| crystal | symmetry | method | result |
|---|---|---|---|
| ordered Pb5Zn0.5Cd0.5Te6 | #12 | DFT-r2SCAN | mean interatomic distance between zinc and its 6 nearest neighbouring atoms 2.991 Å; mean interatomic distance between cadmium and its 6 nearest neighbouring atoms 3.104 Å |
| ordered Mg0.6Zn0.3Cd0.1O | #6 | DFT-PBE | mean interatomic distance between zinc and its 6 nearest neighbouring atoms 2.187 Å; mean interatomic distance between cadmium and its 6 nearest neighbouring atoms 2.297 Å |
| Mg3ZnF8 | Immm | DFT-r2SCAN | mean interatomic distance between zinc and its 6 nearest neighbouring atoms 2.029 Å |
| Pb6ZnSnSe3Te5 | Amm2 | DFT-PBEsol | mean interatomic distance between zinc and its 6 nearest neighbouring atoms 2.950 Å |
| Mg4ZnCd2O7 | #8 | DFT-r2SCAN | mean interatomic distance between zinc and its 6 nearest neighbouring atoms 2.196 Å; mean interatomic distance between cadmium and its 6 nearest neighbouring atoms 2.280 Å |